First-principles data

compound & space group & case & functional & result \\
\hline
TiTaAlN(11-20) & P-6m2 & 4.5 Å film & r²SCAN & mean NN distance 2.195 angstrom; film thickness t from the outermost nuclear positions 2.977 angstrom; shortest interatomic distance 1.940 angstrom \\
MnPdP(100) & P4/nmm & 5.4 Å film & r²SCAN & mean NN distance 2.369 angstrom; film thickness t from the outermost nuclear positions 4.253 angstrom; shortest interatomic distance 2.347 angstrom \\
Cd4HgSe2Te3(010) & R3m & 9.0 Å film & HSE & mean NN distance 2.686 angstrom; film thickness t from the outermost nuclear positions 7.615 angstrom; shortest interatomic distance 2.597 angstrom \\
LaPt2Zn2(100) & I4/mmm & 4.0 Å film & r²SCAN & mean NN distance 2.609 angstrom; film thickness t from the outermost nuclear positions 1.901 angstrom; shortest interatomic distance 2.537 angstrom \\
Ag2ZnSiO4(100) & I-4 & 4.9 Å film & r²SCAN & mean NN distance 1.780 angstrom; film thickness t from the outermost nuclear positions 4.146 angstrom; shortest interatomic distance 1.594 angstrom \\
Cs3K2AuAs2 & - & (11-20) thin film, about 9 Å thick (on the ordered crystal's own axes), with In for the outermost Au & GGA-PBEsol & mean NN distance 3.187 angstrom; thickness t measured between outermost atomic centres 8.423 angstrom; nearest-neighbor distance between a substituted site and the rest of the film 2.801 angstrom \\
Zr8Au(001) & I4/mmm & 8.4 Å film & r²SCAN & mean NN distance 2.993 angstrom; film thickness t from the outermost nuclear positions 6.488 angstrom; shortest interatomic distance 2.934 angstrom \\
TlFeBr3(010) & Pnma & 7.6 Å film & GGA-PBEsol & mean NN distance 2.543 angstrom; film thickness t from the outermost nuclear positions 8.700 angstrom; shortest interatomic distance 2.387 angstrom \\
Ca3Ir2B(100) & C2/c & 4.5 Å film & r²SCAN & mean NN distance 2.330 angstrom; film thickness t from the outermost nuclear positions 2.827 angstrom; shortest interatomic distance 1.912 angstrom \\
CsAuTe(001) & Pmma & 14.5 Å film & HSE & mean NN distance 3.005 angstrom; film thickness t from the outermost nuclear positions 11.53 angstrom; shortest interatomic distance 2.610 angstrom \\
alpha-PbO2-type magnesium difluoride(010) & - & 5.6 Å film & HSE & mean NN distance 1.903 angstrom; film thickness t from the outermost nuclear positions 4.335 angstrom; shortest interatomic distance 1.889 angstrom \\
Sr2CuFeO3S(100) & P4/nmm & 3.8 Å film & r²SCAN & mean NN distance 2.122 angstrom; film thickness t from the outermost nuclear positions 4.750 angstrom; shortest interatomic distance 1.848 angstrom \\
MgAgCuIn & F-43m & (110) surface, 4.6 Å film & r²SCAN & mean NN distance 2.748 angstrom; film thickness t from the outermost nuclear positions 2.492 angstrom; shortest interatomic distance 2.698 angstrom \\
Ti3TaMn2 & - & (101) thin film, about 11 Å thick (on the ordered crystal's own axes), with Cr for the outermost Mn & GGA-PBEsol & mean NN distance 2.508 angstrom; thickness t measured between outermost atomic centres 10.41 angstrom; nearest-neighbor distance between a substituted site and the rest of the film 2.474 angstrom \\
In3GaPSb3(11-20) & R3m & 8.8 Å film & r²SCAN & mean NN distance 2.651 angstrom; film thickness t from the outermost nuclear positions 7.704 angstrom; shortest interatomic distance 2.522 angstrom \\
AuGeTe4 & - & (100) thin film, about 10 Å thick (on the ordered crystal's own axes), with S for the outermost Te & GGA-PBEsol & mean NN distance 2.548 angstrom; thickness t measured between outermost atomic centres 7.391 angstrom; nearest-neighbor distance between a substituted site and the rest of the film 2.354 angstrom \\
SmCoSb2(100) & P4/nmm & 6.4 Å film & GGA-PBEsol & mean NN distance 2.732 angstrom; film thickness t from the outermost nuclear positions 4.576 angstrom; shortest interatomic distance 2.431 angstrom \\
MgTaIrZn(110) & F-43m & 8.9 Å film & r²SCAN & mean NN distance 2.626 angstrom; film thickness t from the outermost nuclear positions 7.345 angstrom; shortest interatomic distance 2.545 angstrom \\
magnesium tin nitride(110) & I-42d & 8.5 Å film & HSE & mean NN distance 2.022 angstrom; film thickness t from the outermost nuclear positions 6.943 angstrom; shortest interatomic distance 1.935 angstrom \\
Nb4AlGeC2 & P-6m2 & (11-20) surface, 7.9 Å film & r²SCAN & mean NN distance 2.275 angstrom; film thickness t from the outermost nuclear positions 6.850 angstrom; shortest interatomic distance 2.065 angstrom \\
HfTiNiSi3(010) & Amm2 & 5.6 Å film & GGA-PBEsol & mean NN distance 2.507 angstrom; film thickness t from the outermost nuclear positions 4.034 angstrom; shortest interatomic distance 2.344 angstrom \\
HfZr4Ag(110) & P4/mmm & 4.4 Å film & r²SCAN & mean NN distance 2.899 angstrom; film thickness t from the outermost nuclear positions 2.112 angstrom; shortest interatomic distance 2.849 angstrom \\
Au5Zn2Ga2 & - & (001) thin film, about 10 Å thick (on the ordered crystal's own axes), with Cu for the outermost Au & GGA-PBEsol & mean NN distance 2.503 angstrom; thickness t measured between outermost atomic centres 8.372 angstrom; nearest-neighbor distance between a substituted site and the rest of the film 2.417 angstrom \\
HfTa5W6(001) & Immm & 20.5 Å film & r²SCAN & mean NN distance 2.770 angstrom; film thickness t from the outermost nuclear positions 18.27 angstrom; shortest interatomic distance 2.736 angstrom \\